{"formula": "Rh5Al2Si (rhodium aluminum silicide)", "sg": "Pbam", "xc": "r2SCAN", "Vzz(Al) [×10²¹ V/m²]": 1.62, "asymmetry parameter η of the Al EFG tensor": 0.04, "Al quadrupolar coupling constant CQ (absolute value) [MHz]": 5.75, "highest nuclear quadrupole resonance frequency of aluminum [MHz]": 1.72, "Vzz(Si) [×10²¹ V/m²]": 2.44, "asymmetry parameter η of the Si EFG tensor": 0.63}
{"formula": "Na2CeCu2S4 (sodium cerium copper sulfide)", "sg": "C2/m", "xc": "r2SCAN", "nearest-neighbour Cu–S distance [Å]": 2.30, "nearest-neighbour Ce–S distance [Å]": 2.73, "nearest-neighbour Na–S distance [Å]": 2.90}
{"formula": "Cr3GaCN", "sg": "P-3m1", "xc": "r2SCAN", "number of electrons in occupied 3d states per Cr atom": 4.8, "chromium 3d band centre (filled states only, Fermi level at zero) [eV]": -2.89, "number of electrons in occupied 4s states per Ga atom": 1.1, "gallium 4s band centre (filled states only, Fermi level at zero) [eV]": -6.82, "number of electrons in occupied 4p states per Ga atom": 2.2, "gallium 4p band centre (filled states only, Fermi level at zero) [eV]": -3.75}
{"formula": "Tl2CeO2F2", "sg": "I4/mmm", "xc": "r2SCAN", "n-type DOS effective mass [m0]": 41, "effective density of states for electrons at T = 300 K [cm^-3]": 6.5e+21, "energy difference between the first and second conduction bands [eV]": 0.13, "hole effective mass mh* [m0]": 0.99, "valence-band density-of-states effective mass [m0]": 1.4, "effective valence band density of states (300 K) [cm^-3]": 4.1e+19}
{"formula": "Tl2MgFeF6 (thallium magnesium iron fluoride)", "sg": "Immm", "xc": "r²SCAN+U", "E above hull [meV/atom]": 0.0, "density [g/cm3]": 7.11, "ΔHf (incl. SOC) [eV per atom]": -2.660}
{"formula": "Ag5BiTe6 (silver bismuth telluride)", "sg": "C2/m", "xc": "r²SCAN+rVV10", "number of electrons in occupied 4d states per Ag atom": 9.8, "silver 4d band centre (filled states only, Fermi level at zero) [eV]": -4.43, "number of electrons in occupied 6s states per Bi atom": 1.9, "bismuth 6s band centre (filled states only, Fermi level at zero) [eV]": -10.95, "number of electrons in occupied 6p states per Bi atom": 2.7, "number of electrons in occupied 5s states per Te atom": 1.9}
{"formula": "Nb4GaB (niobium gallium boride)", "sg": "P4/mcc", "xc": "r2SCAN", "bare Drude plasma energy [eV]": 3.48, "minimum unscreened plasma energy over polarizations [eV]": 3.03, "first (lowest) plasmon energy [eV]": 20.31, "solar-weighted absorptance of an optically thick sample [%]": 41, "light transmittance τv of a 10 nm layer [%]": 16, "hyperbolic bandwidth [eV]": 0.00}
{"formula": "KLa9Si6O26", "sg": "P3", "xc": "r2SCAN", "number of electrons in occupied 3p states per Si atom": 0.9, "silicon 3p band centre (filled states only, valence band top at zero) [eV]": -3.77, "number of electrons in occupied 2p states per O atom": 4.9, "oxygen 2p band centre (filled states only, valence band top at zero) [eV]": -2.08}
{"formula": "K2CaCl6 (potassium calcium chloride)", "sg": "C2/m", "xc": "r²SCAN+rVV10", "volume [Å^3/atom]": 28.5}
{"formula": "RbAcTiO4 (rubidium actinium titanium oxide)", "sg": "P2_1/m", "xc": "HSE06", "calculated smallest valence-to-conduction band separation at the same k-point [eV]": 5.13, "calculated band gap including spin-orbit coupling [eV]": 5.05, "calculated smallest direct gap including spin–orbit coupling (SOC) [eV]": 5.13}
{"formula": "Ba2Cu(BO3)2", "sg": "C2/m", "xc": "r²SCAN+U", "E above hull [meV/atom]": 7, "density [g/cm3]": 5.05}
{"formula": "CaCeInCl6 (calcium cerium indium chloride)", "sg": "P-31c", "xc": "r²SCAN+U shifted to the HSE06 gap", "no(589 nm)": 1.69, "refractive index for 589 nm light polarised parallel to the c-axis": 1.68}